First-principles data

Nb2O3 (space group No. 148); PBEsol; E_f: -2.49 eV atom⁻¹
Zr2TiZn3 (space group No. 123); LDA (remark: doubtful: it includes the strain energy of another functional's geometry); E_f: -0.27 eV atom⁻¹
HfNb3Rh12 (space group No. 229); r2SCAN; E_f: -0.64 eV atom⁻¹
ordered Mg0.5Hg0.5I (space group No. 194); r²SCAN+SOC; E_f: -0.93 eV atom⁻¹
CaSb2F12 (space group No. 2), 2D sheet, 1-layer slab; r²SCAN+D3(BJ); E_f: -2.84 eV atom⁻¹
La2Fe2CSi2 (space group C2/m); r2SCAN; E_f: -0.51 eV atom⁻¹
RhTeBr (space group No. 12), 2D sheet, 1-layer slab; r²SCAN+D3(BJ)-ATM; E_f: -0.57 eV atom⁻¹
Sc2Ta5VRu8 (space group No. 139); r2SCAN; E_f: -0.52 eV atom⁻¹
ordered YHf0.5Ti1.5Rh3 (space group No. 107); SevenNet-0 (machine-learned potential); E_f: -0.85 eV atom⁻¹
Ca8BiSbTe4Br2 (space group No. 21); r2SCAN; E_f: -1.76 eV atom⁻¹
ordered CdGa4Sb4Te0.5S0.5 (space group No. 6); PBEsol; E_f: -0.18 eV atom⁻¹
AuCu2NiSn2 (space group No. 12); vdW-DF2 (remark: doubtful: it includes the strain energy of another functional's geometry); E_f: 0.13 eV atom⁻¹
Ag2ZnSiTe4 (space group I-4); PBEsol; E_f: -0.13 eV atom⁻¹
ordered Hf0.5Zr0.5S1.25Te0.75 (space group No. 6), 2D sheet, 1-layer slab; SCAN+rVV10 (remark: doubtful: it includes the strain energy of another functional's geometry); E_f: -1.42 eV atom⁻¹
Hf4RhPd (space group No. 65); PET-MAD-S 1.6 (machine-learned potential); E_f: -0.58 eV atom⁻¹
TaNiTe2 (space group No. 53); r²SCAN+rVV10; E_f: -0.41 eV atom⁻¹